DFT results

Formula  Symmetry  Case  Theory  Remark  Result
Ag3Sn  P6_3/mmc, no. 194  neutral Sn-on-Ag antisite, 24-atom host supercell, Sn-rich regime  r2SCAN  -  energy of formation 0.86 eV
Ag2CdSnSe4  Pm  Zn substituting for Cd, 1 in 4  PET-OMAD-S (machine-learned potential)  -  energy of substitution -0.29 eV
scheelite-type strontium molybdate  -  substitutional Ag on the Mo site, 1 in every 4 substituted  HSE06  doubtful  calculated largest gap near E_F 1.572 eV
Co5GaC2  Immm, no. 71  -  r2SCAN  not the ground state; doubtful: it relaxed to a cell whose proportions differ from the given one's by over 8%  net spin moment 0.50 μB per atom
Ti2Fe3As2  R3m, no. 160  -  vdW-DF2  -  calculated largest gap near E_F 0.606 eV; calculated highest occupied to lowest unoccupied eigenvalue gap 0.606 eV
LaIr2Ge2  P4/nmm, no. 129  (100) facet, thickness t = 6.4 Å  LDA  doubtful: it includes the strain energy of another functional's geometry  γ_surf 1.60 J/m2
RuNi5  Pmmn, no. 59  (010) facet, thickness t = 11.2 Å  r2SCAN  -  net spin moment 0.94 μB per atom
BaScAu  P4/nmm, no. 129  (100) facet, thickness t = 7.2 Å  r2SCAN  -  γ_surf 0.76 J/m2
MgAl2Te4  Ama2, no. 40  -  WC  -  calculated bandgap 0.98 eV
ZnSnPSb  Cc, no. 9  -  TM  doubtful: it includes the strain energy of another functional's geometry  enthalpy of formation -0.04 eV per atom
Te4O9  R-3, no. 148  substitutional I on the Te site (6-fold site), 1 in every 8 substituted  r2SCAN  -  net spin magnetic moment per cell 1 μ_B; largest local spin magnetic moment μ_spin 0.145 μ_B
Y3ZrIr8  Cm  neutral Y vacancy (next to 12 Ir, 1 Y and 3 Zr), 36-atom cell  PBEsol  doubtful: the average over energy may be far from the value at the Fermi level itself, and can even change the other way  D(E) averaged from about 0.4 eV below to about 0.4 eV above E_F 0.795 states/eV per atom